Calculated properties

Li4La4SiGe3 (#5) | HSE06 | heat of formation: -0.52 eV/atom
Al2CuS3I (#8) | LDA | heat of formation: -0.97 eV/atom
intermetallic ZrPdAuIn (#216) | PBEsol | bulk elastic modulus: 152 GPa
intermetallic Fe14AlSn (#65) | HSE06 | magnetic moment per atom: 2.37 μB/atom
Ca2UCdO6 (Fm-3m) | HSE06 | V/N: 15.1 Å³/atom
titanium vanadium chromium nitride (TiVCr2N4) (#10) | PBEsol (remark: doubtful: it relaxed to a cell whose proportions differ from the given one's by over 8%) | magnetic moment per atom: 0.49 μB/atom
Sc4BAs2 (#139) | revTPSS | N(E) within ~0.2 eV of EF: 0.624 states/eV per atom
Al4InP4Sb (#160), (0001) plane strained biaxially by +3% | HSE06 | calculated VBM–CBM gap: 1.22 eV
RbBaAs (P-62m) | r2SCAN (remark: without LO-TO splitting) | highest-frequency Γ mode without LO–TO splitting: 155 cm⁻¹
SrBF5 (#31) | SevenNet-0 (machine-learned potential) | VRH shear modulus G: 14.38 GPa | VRH-averaged elastic modulus E: 39.11 GPa | Poisson's ratio from the Hill-averaged bulk and shear moduli: 0.360 | longitudinal wave speed cL in a polycrystal: 4.262 km s⁻¹ | transverse elastic wave velocity in the polycrystal: 1.994 km s⁻¹ | Debye temperature from elastic constants: 286.6 K
intermetallic Zr5FeZn4 (#123) | mBEEF | magnetic moment per atom: 0.04 μB/atom
C8H12 (#15), at p = 2 GPa | rVV10 | lowest ω_opt(Γ) (< 0 if imaginary): 86.08 cm⁻¹